| Crystal | Space group | Case | Method | d_NN(O–S) at q = 0 [Å] | d_NN(O–Pb) at q = -2 [Å] |
|---|---|---|---|---|---|
| galena (lead sulfide) | Fm3̄m | Oᵢ defect | HSE06 hybrid DFT | 1.63 | 2.30 |